{"compound": "ZnScGaS3Te", "space_group": "P1", "method": "r²SCAN", "static dielectric constant": 9.9}
{"compound": "Mg2PtAuGa", "space_group": "C2/c", "method": "r²SCAN", "mean distance from Pt to its 10 nearest neighbours [Å]": 2.770, "mean distance from Au to its 10 nearest neighbours [Å]": 2.785}